DFT results

crystal  case  method  remark  result
InN (space group P6_3mc) doped with 8.9×10²⁰ cm⁻³ of Si replacing 2.78% of the In atoms  neutral dopants in a periodic supercell, undoped r2SCAN lattice parameters, without SOC  HSE06 on r2SCAN geometries  not checked against measurements  EF − E_CBM 1.564 eV
SiHCl₂ adsorbed on Si-terminated tetragonal WSi₂(112) precovered with 9.6 CO per nm²  lateral cell area: 1.24 nm²  rev-vdW-DF2  the surface itself rearranges; the layer rearranges into a lower form than its reference; the layer has a lower arrangement that the search missed; the search may have missed a lower arrangement of the layer; may include a further rebuilding of the surface; the layer is metastable  nearest-neighbour distance from adsorbate Si to surface Si 2.37 Å; longest chlorine-silicon bond length in the adsorbate 2.08 Å; internal Si-H bond length of the adsorbate 1.48 Å
slab model of the tetragonal Hf₀.₅Zr₀.₅O₂ (100) surface (P42/nmc, free-standing, 8 cation layers)  indexed using lattice parameters 3.6, 3.6 and 5.2 Å, Hf planes alternating with Zr planes, 3 additional peroxidic O per 37 Å² on each of the two surfaces  r2SCAN+rVV10  not checked against measurements; it may have no barrier to the lower form; only metastable  mean cation–O bond length for 3-coordinate O on the higher-vacuum-level side 2.06 Å; ⟨q_Bader⟩ of O bound to 3 cations at the higher-E_vac surface -1.28 e; mean bond length of peroxide O bound to 1 cation (at the face with the higher vacuum level) 2.03 Å; mean Bader charge of peroxide O bound to 1 cation (at the face with the higher vacuum level) -0.54 e; mean bond length of peroxide O bound to 2 cations (at the face with the higher vacuum level) 2.17 Å; mean Bader charge of peroxide O bound to 2 cations (at the face with the higher vacuum level) -0.74 e
AlClF* dissociation to AlF* + Cl* on the RuAl(110) surface exposing both Al and Ru  -  r2SCAN+rVV10//rev-vdW-DF2  the same calculation in rev-vdW-DF2 missed its lab check; the slab's lower magnetic state isn't used  activation energy (Ea) relative to the adsorbed reactant state 0.11 eV
amorphous SiO₂ with 4.1 OH groups per square nanometer  reaction O-H* + O-Fe(iPr-amd)* → (O)2Fe* + HiPr-amd (later ligand exchange; following O-H* + Fe(iPr-amd)2 → O-Fe(iPr-amd)* + HiPr-amd; the grafted Fe is bonded to one O of the surface; iPr-amd = N,N'-diisopropylacetamidinato), lateral cell area of 1.45 nm²  HSE06-D3(BJ)//r2SCAN+rVV10  not checked against measurements; one patch of a glass that a learned potential made  reaction energy to separated products at the most favorable site found 1.32 eV
hexagonal La₂O₃  Ge–H defect pair (Ge_La–Hᵢ), charge +1, spin 1/2, about Cs symmetry, nucleus: Ge with 4 O at 1.86 to 1.93 Å, part of the defect and with the most spin  r2SCAN on HSE06 geometries  this charge is never the stable one  germanium-73 quadrupole coupling constant (QCC) 27.0 MHz; net spin within the atom's Voronoi cell 0.336 electrons
a-Ga-Zn-O (cation ratio Ga:Zn = 1:1)  Zn atom (bonded to 4 O; 2.90 Å from the defect) at interstitial H (charge -1; as H on metal; nearest metals Zn at 1.7 Å, Ga at 1.8 Å, Zn at 2.6 Å, Ga at 2.7 Å and Zn at 2.7 Å)  HSE06 on r2SCAN geometries  such values missed their lab check; a learned potential made the glass; usually not the lowest form at this charge  ⁶⁷Zn C_Q 26.9 MHz
neutral complex [Au(C₃H₃O₄)(H₂O)] in water  linear, singlet, ligand bound by 1 carboxyl O, protonated at carboxyl O; ligand, in any protonation state: malonate  ωB97M-V/SMD//B3LYP-D4 with no outer waters  -  HOMO energy -9.831 eV; E_LUMO (possibly a diffuse state) 0.589 eV; continuum solvation free energy ΔG_solv -118.4 kJ mol⁻¹; dipole moment 16.70 D